Computed values

Compound; Space group; Case; Method; Remark; Result; lab value
InAl₂As₃; Imm2; -; r2SCAN meta-GGA; -; "lattice constant a 4.107 Å; b-axis lattice constant 12.32 Å; c-axis lattice parameter 5.819 Å; ρ_calc 4.438 g/cc; nearest-neighbor distance averaged over all atoms 2.481 Å; shortest center-to-vertex distance in the As coordination polyhedron 2.450 Å"; -
potassium dichloroargentate; R3̄m; -; DFT (PBEsol); without LO-TO splitting; highest phonon wavenumber at q = 0 (without LO–TO splitting) 337 cm-1; -
MnRhTe; F4̄3m; -; HSE06 hybrid DFT; -; total magnetic moment per atom 1.41 μB per atom; -
CaMn₂O₅; Pmmn; -; DFT (PBEsol); -; formation enthalpy -2.02 eV atom⁻¹; -
Sc₂ZnGeO₆; R3̄; -; SevenNet-0 (machine-learned potential); -; frequency of the lowest Γ-point optical mode (negative values denote imaginary frequencies) 116.4 cm-1; -
chalcopyrite ZnSiP2; I-42d; -; DFT-LDA; -; theoretical direct gap Eg,dir 1.194 eV; smallest direct gap 2.96 eV (300 K, electroreflectance)
Ca2MgSe3; Immm; -; DFT (PBEsol); doubtful; conduction-band effective mass 0.39 mₑ; -
SnGe; P6₃mc; -; r2SCAN meta-GGA; -; "ρ_calc 5.527 g/cc; nearest-neighbor distance averaged over all atoms 2.649 Å; Ge–neighbour distance averaged over the 4 closest atoms 2.653 Å; Sn–neighbour distance averaged over the 4 closest atoms 2.653 Å"; -
orthorhombic platinum silicide; Pnma; -1% uniaxial strain parallel to [001]; r2SCAN+SOC; -; "electronic DOS in a window of about ±0.2 eV centered on the Fermi energy 0.226 states/eV per atom; ΔE vs. the undeformed cell 0.989 meV/atom; uniaxial tensile stress (negative in compression) -2.175 GPa"; -
AuGeAs₂; C2/m; (100) plane strained biaxially by +3%; r2SCAN meta-GGA; -; cell volume per atom 21.3 Å3/atom; -
Mg₄ZnSe₅; R3m; -; vdW-DF2; -; cell volume per atom 27.4 Å3/atom; -
TiPtSSe₃; Pm; (100) plane strained biaxially by +1.5%; r2SCAN+D3(BJ); -; "lattice constant a 5.796 Å; b-axis lattice constant 3.637 Å; c-axis lattice parameter 6.045 Å; ρ_calc 6.672 g/cc; nearest-neighbor distance averaged over all atoms 2.430 Å; shortest center-to-vertex distance in the Ti coordination polyhedron 2.299 Å"; -
calcium diazenide; I4/mmm; -; HSE12; -; "electronic DOS in a window of about ±0.2 eV centered on the Fermi energy 0.305 states/eV per atom; Fermi velocity averaged over the Fermi surface 7.471 10⁵ m/s"; -
ScBr₂Cl; P1; -; HSE06+D3(BJ); -; cell volume per atom 27.8 Å3/atom; -
Ti2Nb2Ru; I4/mmm; -; HSE06 hybrid DFT; -; formation enthalpy -0.33 eV atom⁻¹; -
MgSc₂HfO₆; R3̄; -; r2SCAN meta-GGA; without LO-TO splitting; highest phonon wavenumber at q = 0 (without LO–TO splitting) 665 cm-1; -
Ti₂NbAl₉; P3̄m1; -; BEEF-vdW; -; "vL (polycrystal) 7.424 km/s; transverse sound velocity vt of the polycrystalline aggregate 4.322 km/s; elastic-constant Debye temperature TD 569.4 K"; -
In₃Ga₃As₂Sb₄; Pmm2; -; DFT (PBEsol); -; "shear modulus (VRH average) 25.72 GPa; VRH-averaged elastic modulus E 65.99 GPa; Poisson's ratio (Voigt–Reuss–Hill average) 0.283; empirical Vickers hardness estimate 3.884 GPa; vL (polycrystal) 3.893 km/s; transverse sound velocity vt of the polycrystalline aggregate 2.142 km/s"; -
orthorhombic lanthanum yttrium oxide; Pnma; at p = 9 GPa; DFT (PBEsol); -; static dielectric constant ε0 35.0; LaYO3 (Pnma): static permittivity 29 (film, La2O3 and Y2O3 combined 1:1)
SrCuO₆I; P312; +0.75% uniaxial strain parallel to [11̄00]; HISS; -; frequency of the lowest Γ-point optical mode (negative values denote imaginary frequencies) 126.2 cm-1; -
cobalt monosilicide; Immm; under +1.12% shear between [010] and [001]; GFN1-xTB (tight binding); -; frequency of the lowest Γ-point optical mode (negative values denote imaginary frequencies) 138.3 cm-1; -
TiNiCuAl; F-43m; -; DFT (PBEsol); -; "elastic constant C44 109.0 GPa; Poisson's ratio (Voigt–Reuss–Hill average) 0.320; vL (polycrystal) 6.318 km/s; transverse sound velocity vt of the polycrystalline aggregate 3.254 km/s; elastic-constant Debye temperature TD 464.3 K"; -
MgBeZnTe3; P3m1; -; DFT (PBEsol); without LO-TO splitting; highest phonon wavenumber at q = 0 (without LO–TO splitting) 459 cm-1; -
K₂Li₂SeTe; P4mm; -1.2% uniaxial strain parallel to [110]; r2SCAN meta-GGA; -; mean lateral strain ε_lat 0.267 %; -
InGa₃N₄; R3m; -; r2SCAN meta-GGA; -; "ρ_calc 6.367 g/cc; nearest-neighbor distance averaged over all atoms 1.960 Å; lattice constant a 3.263 Å; c-axis lattice parameter 32.24 Å; avg. NN distance at the N site (4 neighbors) 2.006 Å"; -
Zr₄N₂TeSe; P6̄m2; -; HSE06 hybrid DFT; -; formation enthalpy -1.45 eV atom⁻¹; -
Li₃AlGa₂O₆; C2/m; -; MACE-MPA-0 (machine-learned potential); -; cell volume per atom 8.8 Å3/atom; -
GeS2; I-42d; +1.5% biaxial strain in the (001) plane; DFT (PBEsol); without LO-TO splitting; highest phonon wavenumber at q = 0 (without LO–TO splitting) 403 cm-1; -
Sr₅MgS₆; C2/m; -1.2% uniaxial strain parallel to [010]; PET-OMat-S (machine-learned potential); -; "ΔE vs. the undeformed cell 0.862 meV/atom; uniaxial tensile stress (negative in compression) -0.883 GPa"; -
K₂CaCl₄; C2/m; -; DFT (PBEsol); -; "shear modulus (VRH average) 9.59 GPa; VRH-averaged elastic modulus E 24.15 GPa; Poisson's ratio (Voigt–Reuss–Hill average) 0.260; vL (polycrystal) 3.677 km/s; transverse sound velocity vt of the polycrystalline aggregate 2.095 km/s"; -
Fr₂Tl₂I₃Br; Pm; +1% uniaxial strain parallel to [001]; LC-ωPBE; -; theoretical energy gap 8.32 eV; -
B5N2P2As; R3m; -; r2SCAN+SOC; -; hole conductivity effective mass (directional harmonic mean) 0.316 mₑ; -